* near-interface S vacancy complexed with 2 F atoms at a-HfO₂/monolayer WS₂, 1.5 Å into the monolayer WS2 from interface 1: HSE06+D3(BJ) (remark: one site in one model; includes a wider rearrangement of the stack; not checked against measurements) binding energy (positive if bound) relative to 2 separate atoms of interstitial F 0.9 Å into the amorphous HfO2 (Fermi level at the VBM of monolayer WS2) 1.70 eV, binding energy (positive if bound) relative to 2 separate atoms of interstitial F 0.9 Å into the amorphous HfO2 (Fermi level at mid-gap of monolayer WS2) -1.06 eV, binding energy (positive if bound) relative to 2 separate atoms of interstitial F 0.9 Å into the amorphous HfO2 (Fermi level at the CBM of monolayer WS2) -2.86 eV